First-principles data

Formula & Space group & Case & Theory & Remark & Result & measured \\
\hline
fluorite plutonia & - & F replacing O, site fraction 1/16 & HSE06 & doubtful: the cells may be in different spin or electronic states, so their differences needn't come from the stated change & DOS within ~0.4 eV of EF 0.349 states/eV per atom & - \\
wolframite-type scandium orthotantalate & P2/c, No. 13 & Lu replacing Ta, doped with 12.5% lutetium & DD-RSH-CAM & - & calculated energy of the lowest unoccupied state relative to the highest occupied state 3.501 eV; net spin magnetization integrated over the cell 2 μB; largest single-site spin moment (m_max) 0.848 μB & - \\
Sc4ZrNi2Bi & Fmmm, No. 69 & Sb replacing Bi, site fraction 1/4 & optB86b-vdW & doubtful: it includes the strain energy of another functional's geometry & substitutional energy -0.65 eV & - \\
ordered ZnS0.5Te0.5 & R3m, No. 160 & - & PET-OMat-S (machine-learned potential) & - & average volume per atom 24.8 Å3/atom & - \\
VIrRhCo & P2/m, No. 10 & - & BEEF-vdW & - & DOS within ~0.4 eV of EF 0.881 states/eV per atom & - \\
PtTiNb2S8 & P3m1 & - & r2SCAN & - & DOS within ~0.4 eV of EF 0.370 states/eV per atom & - \\
L11 PdAg & - & neutral antisite Ag on the Pd sublattice, Pd-rich environment, 32 atoms per supercell & PBEsol & - & formation energy E_f 0.14 eV & - \\
La5Ga2 & C2/c, No. 15 & (100) face, film 8.0 angstroms in thickness & HSE06 & doubtful: it includes the strain energy of another functional's geometry & surface energy per unit area 0.80 J/m^2 & - \\
PtV2Te6 & C2/m, No. 12 & nanosheet, 2-layer stack & r²SCAN+D3(BJ)-ATM & - & net magnetic moment μ 0.35 μB per atom & - \\
Mo7Cr & R-3m & neutral Mo-on-Cr antisite, 32-atom cell & PBEsol & - & DOS within ~0.4 eV of EF 0.718 states/eV per atom & - \\
CrIrNi & - & film, in (010) orientation,, film thickness ~8 Å, plane indexed on the ordered lattice & HSE06 & - & calculated band gap 0.00 eV & - \\
ordered Cd0.75Zn0.25S & Amm2, No. 38 & - & DD-RSH-CAM & - & calculated largest eigenvalue gap in the neighborhood of the Fermi level 2.753 eV; calculated energy of the lowest unoccupied state relative to the highest occupied state 2.753 eV & - \\
Ba3SbO6 & R-3, No. 148 & - & r2SCAN & - & DOS within ~0.4 eV of EF 0.805 states/eV per atom & - \\
UGa3 & Pm-3m & - & HSE12s & - & DOS within ~0.4 eV of EF 0.306 states/eV per atom; largest single-site spin moment (m_max) 2.338 μB & ordered moment = 0.72 μB (Cu3Au type, for U, 4.2 K, neutron diffraction) \\
ScTa2Ga4 & I4/mmm, No. 139 & - & MACE-MPA-0 (machine-learned potential) & - & modulus of rigidity (Hill average) 60.13 GPa; Young's modulus E in the Hill approximation 155.2 GPa; second-order elastic constant C11 186.4 GPa; second-order elastic constant C12 106.2 GPa; second-order elastic constant C13 76.56 GPa; second-order elastic constant C33 219.6 GPa & - \\
Ti2Co6B & Fm-3m, No. 225 & - & PBEsol & - & average volume per atom 10.5 Å3/atom & - \\